Simulation summary

compound & method & remark & result \\
\hline
a-TaGeTiZrO$_x$ (Ta:Ge:Ti:Zr = 42:28:19:11) & r²SCAN with HSE06's shift & a learned potential made the glass & calculated Tauc gap 4.63 eV; refractive index at 633 nm 2.004 \\
amorphous 56.2Al2O3–26.6SrO–17.2ZnO (mol%) & r²SCAN with HSE06's shift & a learned potential made the glass & calculated Tauc gap 4.66 eV; refractive index at 633 nm 1.696 \\
amorphous Si63Ge27Na10 oxide & r²SCAN with HSE06's shift & a learned potential made the glass & calculated Tauc gap 5.51 eV; refractive index at 633 nm 1.536 \\
a-Si-Al-O-N (cation ratio Si:Al = 71:29, N/(N+O) = 0.61) & r²SCAN with HSE06's shift & a learned potential made the glass & calculated Tauc gap 4.87 eV; refractive index at 633 nm 1.869 \\
a-AlPSiBO$_x$ (Al:P:Si:B = 31:25:25:19) & r²SCAN with HSE06's shift & a learned potential made the glass & calculated Tauc gap 7.35 eV; refractive index at 633 nm 1.500 \\
a-Hf-Si-Al-O-N (cation ratio Hf:Si:Al = 73:15:12, N/(N+O) = 0.43) & r²SCAN with HSE06's shift & a learned potential made the glass & calculated Tauc gap 3.64 eV; refractive index at 633 nm 2.267 \\
a-HfNbLaO$_x$ (Hf:Nb:La = 53:25:22) & r²SCAN with HSE06's shift & a learned potential made the glass & calculated Tauc gap 4.46 eV; refractive index at 633 nm 2.118 \\
a-Ge–Te–Se (49 at.% Ge, 23 at.% Te and 28 at.% Se) & r²SCAN with HSE06's shift & a learned potential made the glass; this method failed a lab check: Tauc gap, between like materials & calculated Tauc gap 0.652 eV \\
amorphous Zr36Hf26La26Mg12 oxide & r²SCAN with HSE06's shift & a learned potential made the glass & calculated Tauc gap 5.32 eV; refractive index at 633 nm 2.078 \\
amorphous germanium zirconium hafnium oxide (Zr/(Ge+Zr+Hf) = 0.22, Hf/(Ge+Zr+Hf) = 0.19) & r²SCAN with HSE06's shift & a learned potential made the glass & calculated Tauc gap 5.11 eV; refractive index at 633 nm 1.915 \\
a-Hf-Zr-Al-O-N (cation ratio Hf:Zr:Al = 43:35:22, N/(N+O) = 0.06) & r²SCAN with HSE06's shift & a learned potential made the glass & calculated Tauc gap 4.39 eV; refractive index at 633 nm 2.096 \\
a-HfMgLaO$_x$ (Hf:Mg:La = 42:39:19) & r²SCAN with HSE06's shift & a learned potential made the glass & calculated Tauc gap 5.54 eV; refractive index at 633 nm 1.962 \\
amorphous Nb69Hf23Ta8 oxide & r²SCAN with HSE06's shift & a learned potential made the glass & calculated Tauc gap 4.18 eV; refractive index at 633 nm 2.115 \\
amorphous Hf38La36Zr26 oxide & r²SCAN with HSE06's shift & a learned potential made the glass & calculated Tauc gap 5.43 eV; refractive index at 633 nm 2.075 \\
amorphous In63Sn23Si8W6 oxide & r²SCAN with HSE06's shift & a learned potential made the glass & calculated Tauc gap 2.64 eV; refractive index at 633 nm 2.032 \\
a-Si-Al-O-N (cation ratio Si:Al = 63:37, N/(N+O) = 0.45) & r²SCAN with HSE06's shift & a learned potential made the glass & calculated Tauc gap 5.13 eV; refractive index at 633 nm 1.791 \\